{"compound": "CaBi2", "space_group": "I41/amd", "method": "r2SCAN+rVV10", "bare Drude plasma energy [eV]": 4.39, "smallest eigenvalue of the unscreened plasma frequency tensor [eV]": 1.41, "lowest bulk plasmon energy [eV]": 13.71, "quasi-static Q_LSPR (−ε_1/ε_2) at 633 nm": 0.35, "absorptance averaged over the solar spectrum in the opaque limit [%]": 35, "T_vis of a 10 nm film [%]": 24}
{"compound": "C₃Cr₂LaY", "space_group": "Cm", "method": "r2SCAN", "average Bader charge of La [e]": 1.47, "average Bader charge of Y [e]": 1.72, "average Bader charge of Cr [e]": 1.00, "average Bader charge of C [e]": -1.73}
{"compound": "Al₂CO (aluminum monoxycarbide)", "space_group": "Pna2₁", "method": "r2SCAN", "shear modulus μ [GPa]": 92.3, "Young's modulus (Y) [GPa]": 233, "Poisson's ratio ν": 0.26, "density [g/cc]": 3.06, "B [GPa]": 164, "elastic anisotropy (universal index)": 0.08, "measured": "Al2CO (wurtzite, P63mc): density = 3.09 g/cm³ (X-ray density)"}
{"compound": "Ba3Au2Sn3", "space_group": "Cmcm", "method": "r2SCAN", "DOS(E_F) [per eV per atom]": 0.73}
{"compound": "Y3AuAl2", "space_group": "P4/mmm", "method": "r2SCAN", "ε″ (interband, 0.5 eV)": 32, "ε″ (interband, 0.75 eV)": 26, "ε″ (interband, 1 eV)": 28, "ε″ (interband, 1.25 eV)": 29, "ε″ (interband, 1.5 eV)": 29, "ε″ (interband, 2 eV)": 23}
{"compound": "Br₆Cu₂Mn", "space_group": "C2/c", "method": "r2SCAN+U+rVV10", "volume per atom [Å^3/atom]": 25.2}
{"compound": "wadeite (K₂O₉Si₃Zr)", "method": "r2SCAN", "number of 3p electrons per potassium atom in filled states": 6.0, "band center ε_3p − E_VBM of occupied K states [eV]": -11.43, "number of 4d electrons per zirconium atom in filled states": 1.7, "band center ε_4d − E_VBM of occupied Zr states [eV]": -3.05, "number of 3p electrons per silicon atom in filled states": 0.9, "band center ε_3p − E_VBM of occupied Si states [eV]": -4.06}
{"compound": "Ge₃PPt₄Sr₂", "space_group": "P-4m2", "method": "r2SCAN", "real part of the dielectric function at 633 nm": -7.7, "imaginary part of the dielectric function at 633 nm": 13}
{"compound": "CrPt2Cu", "space_group": "P4/mmm", "method": "r2SCAN", "elastic stiffness constant C11 [GPa]": 300, "elastic stiffness constant C12 [GPa]": 166, "elastic stiffness constant C13 [GPa]": 167, "elastic stiffness constant C33 [GPa]": 268, "elastic stiffness constant C44 [GPa]": 115, "elastic stiffness constant C66 [GPa]": 124}
{"compound": "CsAt2", "space_group": "I4/mmm", "method": "r2SCAN+rVV10", "mean Bader basin volume V_Bader of Cs [Å^3]": 40.6, "mean Bader basin volume V_Bader of At [Å^3]": 57.7}
{"compound": "Nb₈V₂W", "space_group": "C2/m", "method": "r2SCAN", "volume per atom [Å^3/atom]": 17.1}
{"compound": "Ac2GeCl2", "space_group": "P-3m1", "method": "r2SCAN+rVV10 shifted to the HSE06 gap", "theoretical absorption edge offset above E_g [eV]": 0.08, "photon energy at which the direct absorption coefficient reaches 10 μm⁻¹ [eV]": 1.34, "direct absorption coefficient at 589 nm [per μm]": 22, "limiting efficiency of a 0.5-micrometre-thick solar cell based on the direct absorption spectrum [%]": 30.0}
{"compound": "BaRh₃Zn₂", "space_group": "P6/mmm", "method": "r2SCAN", "nearest-neighbour bond length d(Rh–Zn) [angstrom]": 2.56, "nearest-neighbour bond length d(Ba–Zn) [angstrom]": 3.25}
{"compound": "Ti6MoRu", "space_group": "I4/mmm", "method": "r2SCAN", "real part of the dielectric function at 633 nm": 6.2, "imaginary part of the dielectric function at 633 nm": 27}
{"compound": "Ge₆Lu₄Rh₇", "space_group": "Im-3m", "method": "r2SCAN", "nearest-neighbour bond length d(Rh–Ge) [angstrom]": 2.55, "nearest-neighbour bond length d(Lu–Rh) [angstrom]": 2.92}
{"compound": "Au₂Sc₇Se₂", "space_group": "Imm2", "method": "r2SCAN", "Sc 3d partial density of states at the Fermi level per eV per Sc atom": 0.91, "Au 5d partial density of states at the Fermi level per eV per Au atom": 0.091, "Se 4p partial density of states at the Fermi level per eV per Se atom": 0.034}
{"compound": "Au₂BiSr", "space_group": "Fm-3m", "method": "r2SCAN+rVV10", "total DOS at the Fermi energy calculated with SOC [per eV per atom]": 0.57}
{"compound": "Li₂S₅Sr₂Zr", "space_group": "C2/m", "method": "r2SCAN", "mean Bader basin volume V_Bader of Li [Å^3]": 3.5, "mean Bader basin volume V_Bader of Sr [Å^3]": 18.7, "mean Bader basin volume V_Bader of Zr [Å^3]": 12.7, "mean Bader basin volume V_Bader of S [Å^3]": 31.8}
{"compound": "OS₂Sr₃", "space_group": "C2/c", "method": "r2SCAN", "formation energy [eV atom⁻¹]": -2.52}
{"compound": "Na₂PaTe₄Tl", "space_group": "P2/m", "method": "r2SCAN+rVV10", "mean Bader basin volume V_Bader of Na [Å^3]": 10.6, "mean Bader basin volume V_Bader of Tl [Å^3]": 30.1, "mean Bader basin volume V_Bader of Pa [Å^3]": 22.7, "mean Bader basin volume V_Bader of Te [Å^3]": 47.7}
{"compound": "C₁₂H₁₆O₂", "space_group": "P2₁/c", "method": "r2SCAN+rVV10 shifted to the HSE06 gap", "RI (long-wavelength limit)": 1.65, "high-frequency dielectric constant": 2.71, "n(589 nm)": 1.66, "Δn (long-wavelength limit)": 0.038, "optical anisotropy Δn (589 nm)": 0.040, "V-number": 58}
{"compound": "Ta2NbBe9", "space_group": "R-3m", "method": "r2SCAN", "Ta 5d partial density of states at the Fermi level per eV per Ta atom": 0.59, "Nb 4d partial density of states at the Fermi level per eV per Nb atom": 0.61}
{"compound": "Ge₂O₈ScTa", "space_group": "I-4m2", "method": "HSE06", "theoretical minimum direct band gap [eV]": 5.97, "theoretical band gap with SOC [eV]": 5.56, "theoretical min. direct gap (incl. SOC) [eV]": 5.86}
{"compound": "CeKO₁₂P₄", "space_group": "P2₁/c", "method": "r2SCAN+U", "net magnetic moment μ [μB per atom]": 0.06}